Computed values

| Crystal | System | Method | Remark | Hydrostatic strain-induced shift in formation energy for charge state q = 0 at ΔV/V = -1.5% [meV] | Hydrostatic strain-induced shift in formation energy for charge state q = 0 at ΔV/V = +1.5% [meV] | Strain-induced shift in formation energy under -2% in-plane biaxial strain on (001), charge state q = 0 [meV] | Strain-induced shift in formation energy under +2% in-plane biaxial strain on (001), charge state q = 0 [meV] | Formation enthalpy change of the defect in charge state 0 with uniaxial loading along [100] to -1% strain, preferred orientation [meV] | Formation enthalpy change of the defect in charge state 0 with uniaxial loading along [100] to +1% strain, preferred orientation [meV] |
|---|---|---|---|---|---|---|---|---|---|
| α-Al2O3 | N_O–C_O complex, energetically preferred configuration in each charge state | DFT-HSE06 | the supercell may bias an open shell's anisotropy; not checked against measurements | 158 | -160 | 420 | -428 | 44 | -101 |